Calculated properties

crystal & case & theory & result \\
\hline
α-cristobalite SiO2(101) with 4.9 single silanols per nm² & reaction O-GaEt2* + H2O2 → O-GaEt(OEt)* + H2O (oxidant's insertion; following O-H* + GaEt3 → O-GaEt2* + C2H6; the grafted Ga is bonded to one O and one OH of the surface), 1.63 nm² cell & r²SCAN+rVV10 & length of the new Ga-O bond in the product 1.86 Å; length of the new C-O bond in the product 1.43 Å \\
hydroxylated β-Ga2O3(010), with 5.8 terminal OH and 5.8 bridging OH per nm² & reaction O-GaCl2* + H2O → O-GaCl(OH)* + HCl (co-reactant's ligand exchange; following O-H* + GaCl3 → O-GaCl2* + HCl; the grafted Ga is bonded to one O and two OH of the surface), 1.37 nm² cell & r²SCAN+rVV10 & length of the new Ga-O bond in the product 1.94 Å \\